compound & symmetry & method & remark & formation energy [eV/atom] \\
\hline
Cr$_{4}$Mg & I4/m & LDA & doubtful: it includes the strain energy of another functional's geometry & 0.35 \\
Cd4GeSiO8 & P2/m & r2SCAN & - & -1.70 \\